DFT results

Calculations on a (100) slab of monoclinic MnZrS<sub>3</sub> (space group P2<sub>1</sub>/m, #11) (13.9 Å film) with HSE03 yield a calculated energy gap of 0.0 eV.

Calculations on a (100) slab of monoclinic LaPd<sub>2</sub>Sn<sub>2</sub> (space group C2/m, #12) (8.4 Å film) with HSE06 yield a calculated energy gap of 0.0 eV.

With optPBE-vdW, we obtain for orthorhombic La<sub>3</sub>Y<sub>2</sub>Au<sub>3</sub> (space group Immm, #71) a calculated energy gap of 0.0 eV.

With HSE06, we obtain for a (010) slab of monoclinic InAuAs<sub>2</sub> (space group C2/m, #12) (3.7 Å film) a calculated energy gap of 0.6 eV.

Calculations on rhombohedral NaInSe<sub>2</sub> (space group R-3m, #166) with DSH yield a calculated energy gap of 2.3 eV.

Calculations on the (110) surface of WMoAl2 (space group P4mm) (4.6 Å film) with r²SCAN+rVV10 yield a calculated energy gap of 0.0 eV.

With HSE06, we obtain for a (0001) slab of Co<sub>2</sub>Si<sub>3</sub> (about 9 Å thick, with Ge for the outermost Si) a calculated energy gap of 0.0 eV.

With HSEsol+SOC, we obtain for a (100) slab of tetragonal CsRbBr<sub>2</sub>F<sub>2</sub> (space group I4mm, #107) (10.4 Å film) a calculated energy gap of 3.3 eV.